Computed values

Within CCSD(T)//ωB97X-D3(BJ), the gas-phase dissociative electron attachment e⁻ + n-C4H10 → nBu + H⁻ (parent molecule: butane) (remark: not checked against measurements) is found to have an E_th (thermochemical, 0 K) of 3.57 eV.